Computed values

Compound  Space group  Case  Method  Remark  Top optical phonon [cm⁻¹]
Ir₃Cr  Pm3̄m  +1% uniaxial strain parallel to [111]  DFT (r2SCAN)  without LO-TO splitting  198
Mg3PCl3  Pm-3m  -  DFT-PBEsol  without LO-TO splitting  334